Computed values

Formula & Space group & Case & Functional & Remark & Result \\
\hline
single Pd adatom at a close-packed step on vicinal Nb(110) & - & - & transition-state theory on RPBE with PBEsol's prefactor & the same calculation in r2SCAN+rVV10 missed its lab check on barriers; the slab's magnetism may be an artefact & hopping rate per path along the step edge, at its foot, at 25 °C 300000 s⁻¹; hopping rate per path along the step edge, at its foot, at 100 °C 7.2e+06 s⁻¹; hopping rate per path along the step edge, at its foot, at 250 °C 2.7e+08 s⁻¹; hopping rate per path along the step edge, at its foot, at 400 °C 2e+09 s⁻¹ \\
the gas-phase silylation SnCl4 + Si2Cl6 → Sn(SiCl3)Cl3 + SiCl4 & - & - & ωB97M-V//ωB97X-D3(BJ) & not checked against measurements & enthalpy of reaction at 298 K -44.5 kJ/mol; Gibbs free energy of reaction at 100 °C and 1 bar -46.7 kJ/mol; Gibbs free energy of reaction at 200 °C and 1 bar -47.3 kJ/mol; Gibbs free energy of reaction at 300 °C and 1 bar -47.9 kJ/mol; Gibbs free energy of reaction at 400 °C and 1 bar -48.5 kJ/mol \\
TiO$_2$-terminated tetragonal SrTiO$_3$ (001), bare before modification, with 9.9 O/nm² substituted by 2 F each & - & reaction O(surface) + F2(g) → 2 F(surface) + 1/2 O2(g), cell area 1.21 nm² & rev-vdW-DF2//r2SCAN+rVV10 & not checked against measurements; a rebuilt layer, which a real surface needn't reach; the slab may be too thin & coverage-averaged reaction energy, 0 → this coverage -4.95 eV \\
interstitial F in amorphous Ga-Zn oxide (Ga:Zn = 1:2) & - & at a site where it rests at charge -1 as a fluoride ion, with F bonded to Zn at 2.06 Å, Zn at 2.12 Å, Zn at 2.12 Å, Fermi level at the conduction band minimum, against ½F2 & HSE06 & a learned potential made the glass; not checked against measurements; one site in one model & ΔE$_f$ (charge -1) -3.68 eV \\
TiO$_2$(001) (anatase, hydroxylated, terminal OH at 4.7 nm⁻²) & - & surface O atom (bonded to O and 2 Ti; 1.3 Å below the adsorbate-free surface's top heavy atom) beside reacted F2 (split into 2 × F (on Ti)), adsorbed at a surface density of 0.78 × 10¹⁴ per cm² & r2SCAN ΔSCF on r2SCAN+rVV10 geometries & its lab check passed, but had no case like this; the real surface's full reconstruction is left out; other products may be lower; less sure, as electrons probably drifted into a level that the hole pulls down & O 1s binding energy (referenced to the vacuum level of the adsorbate-free surface, calibrated to one measured line) 538.47 eV; O 1s chemical shift referenced to the substrate's own O 1s line 2.81 eV; relaxation contribution to the O 1s chemical shift with respect to the substrate peak 0.45 eV \\
gaseous MoOClBr & - & name: bromochlorooxomolybdenum & G0W0@ωB97X-D3(BJ)//ωB97X-D3(BJ) & not checked against measurements & vertical ionization energy from occupied level 7 (counted from the HOMO, degenerate levels as one) 12.9 eV; vertical ionization energy from occupied level 8 (counted from the HOMO, degenerate levels as one) 13.4 eV; vertical ionization energy from occupied level 9 (counted from the HOMO, degenerate levels as one) 13.7 eV; vertical ionization energy from occupied level 10 (counted from the HOMO, degenerate levels as one) 14.5 eV; vertical ionization energy from occupied level 11 (counted from the HOMO, degenerate levels as one) 14.8 eV; vertical ionization energy from occupied level 12 (counted from the HOMO, degenerate levels as one) 14.9 eV \\
3C-SiC & F-43m & Y on Si's site, charge +1, 2 unpaired electrons, no free-carrier scattering, 1e20 defects/cm³ & r2SCAN + T-matrix and Boltzmann transport & this method missed its lab check on dopants that give free carriers; the defect's scattering is probably a little low; leaves out scattering by the defect's spin or reorientation; may not be converged in the phonon mesh & phonon thermal conductivity at 300 K with mean free paths limited to 20 nm by boundary scattering 28.6 W/m·K; phonon thermal conductivity at 300 K with mean free paths limited to 100 nm by boundary scattering 59.1 W/m·K; phonon thermal conductivity at 300 K with mean free paths limited to 1000 nm by boundary scattering 88.4 W/m·K \\
zinc-blende GeSi & - & P dopant on a Si site complexed with the F interstitial, an ordered alloy, charge 0, Cs symmetry, local vibrational mode: the 3rd highest of 7, in a phonon gap & RPBE at r2SCAN's lattice & its lab check passed, but had no case like this & ω$_{harm}$ (64-site cell, 1 k-point) 324 1/cm \\
stibnite diantimony trisulfide & Pnma & N dopant on a S site, at the 4c position, 3 × Sb at ⟨d⟩ = 2.75 Å & r2SCAN+rVV10 & - & number of unpaired electrons (q = +4) 1; N site-projected magnetic moment inside the PAW augmentation sphere, defect charge +4 0.16 μ_B \\
InAl3P4 & P-43m & interstitial Ni, an ordered alloy & DD-RSH-CAM & a lower state may be missing; a further charge may be stable; this method missed its lab check & most positive stable charge state 2 e; lowest stable charge state 0.00 e \\
rearranged form of fluorinated β-Ga2O3(010), with terminal F and bridging F & - & recoil ejection of F from the surface, PKA: outermost F, F-Ga bonds to the surface: 1, polar angle 25° from the outward normal, random unblocked azimuth, 1.37 nm² cell, 0 K & r2SCAN & - & pre-kick F-Ga surface-attachment bond length 1.73 Å; net atomic charge from Bader analysis of the F atom about to be kicked -0.67 e; mean Bader charge on the bonded Ga neighbors before the kick 2.04 e \\
gaseous Zr(GeH3)(NMe2)3 & - & name: tris(dimethylamido)(germyl)zirconium & ωB97M-V//ωB97X-D3(BJ) & - & cation energy change on optimisation from the neutral molecule's geometry -0.70 eV \\
the first intermediate in the aqueous oxidation of the Ga-P bond of Ga(OH)2(H2O)-PH2 (a cluster model of GaP) by H2O2 & - & 3 further explicit waters, etchant at 1 mol/L, multistep oxidation; at this point: with the bond whole and a new group other than water on the metal & B3LYP-D4/C-PCM & - & Ga-P bond distance (bond to the leaving group) 2.329 Å \\
reaction Hf(CH3O)(MeCp)2(CH3)* → Hf(CH3O)(MeCp)2* + CH3* on Si-terminated HfSi(210) (axes b < c < a) & - & - & RPBE//rev-vdW-DF2 & the reactant is unbound in this method, so this means little & E$_{TS}$ − E$_{IS}$, with the adsorbed reactant as initial state 0.69 eV \\
gas-phase oxidative addition CoCp(CO) + GeH4 → CoH(GeH3)Cp(CO) & - & - & collision-limit rate theory on r2SCAN-D4//ωB97X-D3(BJ) & the same calculation in ωB97M-V missed its lab check on rates; no saddle was found, and the real rate may be far lower; needs a change of spin, so may be far slower; may be far slower at low pressure & upper limit on log10 of the high-pressure limiting rate coefficient in cm³ molecule⁻¹ s⁻¹ for the singlet channel at 100 °C -9.5; upper limit on log10 of the high-pressure limiting rate coefficient in cm³ molecule⁻¹ s⁻¹ for the singlet channel at 200 °C -9.5; upper limit on log10 of the high-pressure limiting rate coefficient in cm³ molecule⁻¹ s⁻¹ for the singlet channel at 300 °C -9.4; upper limit on log10 of the high-pressure limiting rate coefficient in cm³ molecule⁻¹ s⁻¹ for the singlet channel at 400 °C -9.4 \\
amorphous La2Si2O7 & - & one triplet O2 molecule, at one cell's bottleneck, in a ring of 4 La and 4 O atoms, centred 1.38 Å from the nearest atom of the undisturbed glass, closest contact O to O 2.40 Å, at the transition state & r2SCAN+rVV10 & a learned potential made the glass; bonds of the glass change; the search can miss sites where the gas takes an electron or reacts & highest harmonic frequency of the guest (host atoms fixed) 1420 1/cm; harmonic vibrational frequency of the guest's 2nd highest mode with the glass atoms frozen 310 1/cm; ω$_{harm}$ of the guest (3rd highest mode, fixed host) 260 1/cm; 4th highest guest harmonic frequency in the frozen-host approximation 210 1/cm; 5th highest guest harmonic frequency in the frozen-host approximation 190 1/cm \\
Mo(OH)Cl$_4$(ads) → MoCl$_4$(ads) + OH(ads) on Mo/Si-terminated t-MoSi$_2$(110) & - & - & rev-vdW-DF2 & - & molybdenum-oxygen distance in the activated complex (bond being broken) 3.25 Å; ν$_{imag}$ of the transition state (magnitude, slab frozen) 73 1/cm; Bader charge on the adsorbate in the transition state (net) -1.40 e; zero-point energy correction to the forward activation energy -0.03 eV \\
cubic BN (F-43m) with Si on 6.25% of the B sites (5.3×10²¹ cm⁻³) & - & periodic array of neutral dopants, at the undoped r2SCAN lattice, no spin-orbit coupling & LAK on r2SCAN geometries & the same calculation in HSE06 missed its lab check & electron optical effective mass 0.467 m_e; Drude plasma frequency 3.96 eV \\
the reaction Hf(NH3)F4* → Hf(NH2)(HF)F3* on Hf/N-terminated HfN(100) & - & - & harmonic transition-state theory on optB88-vdW//rev-vdW-DF2 & the same calculation in rev-vdW-DF2 missed its lab check on barriers & lg(k$_{fwd}$/s⁻¹) at 200 °C -3.5; lg(k$_{fwd}$/s⁻¹) at 300 °C -0.8; lg(k$_{fwd}$/s⁻¹) at 400 °C 1.2; 300 °C reverse rate constant, log10(k/s⁻¹) 12.1 \\
amorphous InGaZnO_x (In/Ga/Zn molar ratio 1/1/2) & - & Zn atom (bonded to 4 O at 1.94 to 2.14 Å) (the higher in coupling of 2 such), sample 7, generated by quenching, no defect introduced & r2SCAN with semicore states & such values missed their lab check; a learned potential made the glass & ⁶⁷Zn quadrupole coupling C_Q (eQV_zz/h) 25.9 MHz \\
H-terminated Ge(111) (one H per surface Ge atom) & - & etch step (*Ge)SiH2(OH) + H2O(g) → *GeH + SiH2(OH)2(g) (H2O breaking the last Si-Ge back bond), in-plane cell area of 1.25 nm² & HSE06-D3(BJ)//r2SCAN+rVV10 & its k-points omit Γ, so the gap may be too wide & E$_{LUMO}$ of the reacted slab (E$_{vac}$ = 0, any gas product removed) -3.05 eV \\
the aqueous cleavage of the Si-H bond of Si-H at a corner of a ten-atom cage cut from silicon and capped with H, as on a (111) face (a cluster model of silicon) by water (helped by NH3) & - & 3 further explicit waters, etchant at 1 mol/L, associative path & ωB97M-V/C-PCM//B3LYP-D4 & this method missed its lab check; in ωB97M-V/SMD it lies below a neighboring minimum, so is no barrier from that side & free energy of the third activated complex (H transfer) relative to the sum of the individual reactant free energies at 25 °C 108.2 kJ/mol \\
GeO$_2$ (amorphous) & - & reaction Ge-O + HCl → Ge-Cl + H-O of one molecule with one Ge-O bond, single reaction site picked for a low TS: breaking bond 1.75 Å, first shell of attacked Ge 4 O, first shell of leaving O 2 Ge, angle at leaving atom 119° & PBE0-D3(BJ) on r2SCAN+rVV10 geometries & a learned potential made the glass; the highest of 3 saddles; a higher saddle may lie on the way & calculated E$_g$(Γ) at the transition state 5.77 eV \\
reactant complex of Sn(N(CH$_3$)$_2$)4 + OH → Sn(CH$_3$NCH$_2$)(N(CH$_3$)$_2$)3 + H$_2$O (gas-phase abstraction) & - & doublet spin state & ωB97X-D3(BJ) & - & C-H internuclear distance for the bond broken in going from reactants to products 1.10 Å; Mayer bond index of the C-H bond that the reaction cleaves 0.95; r(O–H) for the bond made in the reaction 2.43 Å; Mayer bond order of the O–H bond formed in the reaction 0.00 \\